| Formula | Symmetry | Case | Functional | Remark | Result | measured |
|---|---|---|---|---|---|---|
| 4H-SiC | P63mc | Ga on Si's site next to a vacancy of C, on the hexagonal site of Si and the quasi-cubic site of C, net spin 0 μB at charge +1 and 1 μB at charge 0 | HISS | this method missed its lab check | (1+/0) level relative to the valence band maximum 2.43 eV; (1+/0) level's depth below the conduction band minimum 1.25 eV | - |
| polar orthorhombic hafnium dioxide | Pca2_1 | As_Hf | hybrid DFT (HSE06) | the host's gap may be too narrow; this method missed its lab check | (1+/1-) level relative to the valence band maximum 2.55 eV; (1+/1-) level's depth below the conduction band minimum 3.53 eV | - |
| h-boron nitride | - | S_N | G0W0 from r²SCAN + r²SCAN+rVV10 relaxation energies | the host's gap may be too narrow; not converged with the cell's size; not checked against measurements | (1+/0) level relative to the valence band maximum 4.36 eV; (0/1-) level relative to the valence band maximum 4.75 eV | BN (cubic, F-43m): defect level below the conduction band = 0.32 eV (single crystal, for S, donor, activation energy) |
| Si adsorbed on free-standing single-layer 2H-MoS2 | - | - | rev-vdW-DF2 | such values missed their lab check | (0/1-) level relative to the valence band maximum 2.01 eV; (0/1-) level's depth below the conduction band minimum -0.28 eV; (0/-1) charge transition level relative to the vacuum level -4.15 eV | - |
| β-Si3N4 | P63/m | P on N's site, on the N site with 3 Si neighbours at a mean 1.74 Å, net spin 1 μB at charge -1 and 0 μB at charge -2, in a metastable form at charge -2 | HISS | one charge is never the lowest (negative U); this method missed its lab check | (1-/2-) level relative to the valence band maximum 5.86 eV; (1-/2-) level's depth below the conduction band minimum 0.76 eV | - |
| diamond cubic silicon | - | In_Si-Au_Si associate, net magnetization 1 μB (q = +1), 2 μB (q = 0) | DFT (r2SCAN) | the spin is unsure; depends on the cell's size; this method missed its lab check | (1+/0) level relative to the valence band maximum 0.12 eV; (1+/0) level's depth below the conduction band minimum 0.66 eV | - |
| β-gallia | C2/m | Li_Ga, most stable geometry for each charge state | hybrid DFT (HSE06) | its two charges lie on unlike sites or axes; not checked against measurements | (1-/2-) level relative to the valence band maximum 1.61 eV; linear pressure coefficient of ε(-1/-2) − E_VBM 12 meV/GPa; shift per unit pressure of the (-1/-2) trap depth measured from the conduction band edge, EC − ET 34 meV/GPa | - |
| ZnInGaO4 | R3m | W on In's site | G0W0 from r²SCAN + r²SCAN relaxation energies | spin-orbit coupling matters here, and is left out; less sure for a partly filled d or f shell; the host's gap may be too narrow; not converged with the cell's size; not checked against measurements | (3+/2+) level relative to the valence band maximum 2.26 eV | - |